{"formula": "the third transition state in the aqueous cleavage of the Nb-O bond of NbO(OH)2-ONbO(OH)2 (a cluster model of Nb2O5) by H2O2 (keeping its O-O bond)", "case": "3 further explicit waters, etchant at 1 mol/L, a path on which the metal first binds the new group; at this point: Nb-O forms and H transfer", "xc": "ωB97M-V/SMD//B3LYP-D4", "WBI of the Nb–O bond to the leaving group": 0.17, "charge of the central Nb in Knizia's intrinsic atomic orbital scheme [e]": 1.81, "IAO atomic charge on the departing O atom [e]": -0.81}
{"formula": "the reaction Mo((CH3)3CN)2(N(CH3)2)2* → Mo(CH3C(CH2)(CH3)N)((CH3)3CN)(N(CH3)2)2* + H* on Si-terminated Mo3Si(110)", "xc": "harmonic transition-state theory on RPBE//rev-vdW-DF2", "log10 k_b (s⁻¹ per site, unit coverages) at 300 °C": 3.1, "log10 of the probability of reaction per surface impingement from the gas at 300 °C": -26.7}
{"formula": "gaseous FeBr", "xc": "PBE0-D3(BJ)", "remark": "a ground state's spin is unsure", "Fe-L bond length (L bound through Br) [Å]": 2.243, "intrinsic atomic orbital partial charge on the central iron [e]": 0.54, "q_Bader(Fe), central atom [e]": 0.56}
{"formula": "bare Mo(110) surface", "case": "ordered monolayer of the phosphonic acid C12H27O3P (R-PO(OH)2 → RPO3H* + ½ H2, R = dodecyl), coverage 4.09 molecules nm⁻², 2 per surface cell", "xc": "rev-vdW-DF2", "remark": "this kind of calculation missed its lab check; such tilts were far too large", "mean chain tilt from the substrate normal [deg]": 43}
{"formula": "the aqueous cleavage of the Si-O bond of Si(OSiH3)2(CH3)-OSiH3 (a cluster model of a low-k organosilicate) by HF with H3PO4", "case": "3 further explicit waters, etchant at 1 mol/L, its parts already together, associative path", "xc": "r²SCAN-D4/SMD//B3LYP-D4", "remark": "this method missed its lab check", "complexation free energy at 25 °C (reactant complex minus separated reactants) [kJ/mol]": 26.6, "free energy of TS1 (Si–F formation with H transfer) relative to the isolated reactants at 25 °C [kJ/mol]": 73.3, "Gibbs free energy at 25 °C of adduct intermediate Int1 referenced to the infinitely separated reactants [kJ/mol]": 59.9, "relative free energy at 25 °C of the adduct formed as the second intermediate, with the sum of the isolated reactants set to zero [kJ/mol]": 52.4, "Gibbs free energy change from the isolated reactants to transition state 3 (silicon–oxygen bond scission) at 25 °C [kJ/mol]": 54.6, "ΔG of the product complex vs. separated reactants (25 °C) [kJ/mol]": 20.0}
{"formula": "a-Ga-Zn-O (cation ratio Ga:Zn = 1:1)", "case": "Zn atom (neighbours O at 1.90, 1.97 and 1.99 Å; nearest metal Ga at 2.90 Å; 1.87 Å from the defect) with the most spin in its sphere at an O vacancy (charge +1; the missing O was bonded to 1 Ga and 3 Zn; nearest metals Zn at 1.9 Å, Zn at 1.9 Å, Ga at 2.0 Å, Zn at 2.1 Å and Zn at 3.7 Å)", "xc": "LAK on r²SCAN geometries", "remark": "a learned potential made the glass; this form is never the stable one in HSE06", "s contribution to the local spin moment in the PAW sphere [electrons]": 0.029, "p-orbital spin population in the atom's PAW sphere [electrons]": 0.034, "atomic d spin population ρ_d within the PAW radius [electrons]": 0.008}
{"formula": "gas-phase dissociative ionization e⁻ + YMe3 → YMe2⁺ + CH3 + 2 e⁻", "xc": "ωB97M-V//ωB97X-D3(BJ)", "remark": "not checked against measurements", "minimum energy thermochemically required for the reaction at 0 K [eV]": 8.56}
{"formula": "Si(001)-(2×1) surface terminated with hydrogen except at the reaction site", "case": "band of the symmetric Si-H stretch of SiH3 bonded to Ge (one mode per cell) at the reacting site after the step SiH3CH3(g) → SiH3* + CH3* (at neighbouring atoms of two dimers in one row (bare Ge and bare Ge)), slab model with a cell area of 2.4 nm²", "xc": "DFT (PBEsol)", "remark": "the product may have lower forms", "average length of the bonds undergoing the stretching vibration [Å]": 1.500}
{"formula": "2H-aluminum nitride", "case": "nearest-neighbor S_N–V_N pair, charge 0, atom: Al with 2 N at 1.89 to 1.90 Å, 1 S at 2.31 Å and 1 Al at 2.54 Å, 1.7 Å from the defect", "xc": "r²SCAN ΔSCF", "remark": "such values missed their lab check, which had only other elements", "ΔBE(Al 2p) vs. defect-free bulk [eV]": -0.88, "initial-state term of ΔE_B(Al 2p) (defective minus perfect crystal) [eV]": -0.27, "final-state relaxation contribution to the Al 2p BE shift from the perfect-lattice value [eV]": -0.61}
{"formula": "a-In-Ga-O (cation ratio In:Ga = 3:1)", "case": "O atom (bonded to 3 In and 1 Ga; 3.48 Å from the defect) at an O vacancy holding two H (charge +2; as one H on metal and a hydroxyl; the missing O was bonded to 1 In and 2 Ga; nearest metals Ga at 1.7 Å, Ga at 2.2 Å, In at 2.4 Å, In at 3.2 Å and Ga at 3.4 Å)", "xc": "r2SCAN meta-GGA", "remark": "not checked against measurements; a learned potential made the glass; includes a lasting rearrangement of the glass; without the cell's charged background, about 0.2 eV higher per unit of positive charge; with the core hole its sign may differ", "initial-state ΔBE(O 1s) vs. the O mean in the defect-free film [eV]": 0.57, "ΔE_B(O 1s, initial state) with respect to the same site in the defect-free cell [eV]": 0.12}
{"formula": "a-HfO2 slab with 6.7 surface OH per nm²", "case": "reaction [C4H9S]* + Hf(NMe2)4 → NMe2* + [C4H9S]Hf(NMe2)3 (Hf(NMe2)4 = tetrakis(dimethylamido)hafnium) at a full inhibitor layer of butanethiol (bound by BuSH + OH* → C4H9S* + H2O; 3.3 per nm²), less one molecule per cell,, at a gas pressure of 10 Pa, in a 1.19 nm² simulation cell", "xc": "transition-state theory on optB88-vdW//r²SCAN+rVV10", "remark": "not checked against measurements; from a constrained structure, not a true saddle; in the adsorbed product the ligand only bridges to the surface; one patch of a glass that a learned potential made; other bonds change too; the products lie above the transition state; the top may be a constrained point on the way into the layer; with estimated vibrations", "log10 of net reaction events per site per second at 150 °C, disregarding competing reactions": -1.5, "log10 of net reaction events per site per second at 250 °C, disregarding competing reactions": -0.6, "log10 of net reaction events per site per second at 350 °C, disregarding competing reactions": -0.2}
{"formula": "a-SiO2 slab with 4.1 surface OH per nm²", "case": "reaction benzotriazole → C6H4N3* + H* (by N-H scission, opening one of the surface's Si-O bonds), 1.45 nm² periodic slab model", "xc": "HSE06-D3(BJ)//r²SCAN+rVV10", "remark": "not checked against measurements; one patch of a glass that a learned potential made; the slab has a lower form", "reaction energy to the adsorbed products, relative to the separated reactants [eV]": -0.48}